{"compound": "GaMoNbTi", "space_group": "P4mm, tetragonal", "system": "neutral Nb-on-Ti antisite (NbTi), cell size N_atoms = 32", "method": "r2SCAN+SOC", "electronic DOS in a window of about ±0.4 eV centered on the Fermi energy [states/eV per atom]": 0.482}
{"compound": "NiCoFe2", "space_group": "R3m, rhombohedral", "method": "PBEsol", "frequency of the lowest Γ-point optical mode (negative values denote imaginary frequencies) [cm-1]": 56.52}
{"compound": "WCrN2", "space_group": "Cm, monoclinic", "system": "Ti-on-W substitution (TiW), 1 in every 8 substituted", "method": "r2SCAN", "remark": "doubtful: it includes the strain energy of another functional's geometry", "ΔE_sub [eV]": -3.83}
{"compound": "Nb2TiSi6", "space_group": "C222, orthorhombic", "method": "PET-OMat-S (machine-learned potential)", "Voigt–Reuss–Hill shear modulus [GPa]": 117.3, "Hill-averaged Young's modulus [GPa]": 283.1, "νH": 0.207, "longitudinal sound velocity vl (polycrystalline) [km s⁻¹]": 7.904, "S-wave velocity of the polycrystalline material [km s⁻¹]": 4.804, "ΘD (elastic) [K]": 646.5}
{"compound": "InAs", "space_group": "P42/mnm", "system": "(001) surface, 8.6 Å film", "method": "mTASK", "E_vac − E_VBM [eV]": 5.20, "experiment": "InAs (F-43m): ionisation energy = 5.42 eV"}
{"compound": "Sn2Pb3S5", "space_group": "Immm, orthorhombic", "method": "HSE06", "calculated maximum bandgap in the neighbourhood of the Fermi energy [eV]": 0.331, "calculated gap between the highest occupied and lowest unoccupied levels [eV]": 0.331}
{"compound": "PdAu8", "system": "(110) film, about 12 Å thick ({100} on the underlying cubic axes), with Pt for the outermost Au", "method": "r2SCAN", "work function [eV]": 5.85}
{"compound": "PtRu", "space_group": "P4/mmm, tetragonal", "method": "r2SCAN", "enthalpy of formation [eV per atom]": 0.08}
{"compound": "Y2Pt3ZnGa4", "space_group": "C222", "system": "Cu substituting for Pt (4-fold site), 1 in 9", "method": "r2SCAN", "ΔE_sub [eV]": 1.42}
{"compound": "Co4IrTi", "space_group": "F-43m, cubic", "method": "PBEsol+DMFT", "maximum PM-phase persistent d-shell moment [μB]": 0.657, "largest instantaneous d-shell magnetic moment [μB]": 1.604, "quasi-particle mass in units of the bare band mass": 1.870}
{"compound": "SnNiAuIn", "space_group": "P3m1, trigonal", "system": "neutral interstitial In (In_{i}), 36-atom supercell, elemental reference states", "method": "SevenNet-l3i5 (machine-learned potential)", "formation energy [eV]": 0.64}
{"compound": "Os2AlInO8", "space_group": "P-1", "method": "SCAN+rVV10", "remark": "doubtful: it includes the strain energy of another functional's geometry", "mixing energy relative to OsAlO4 and OsInO4 in the P21/c structure [meV atom⁻¹]": 15.41}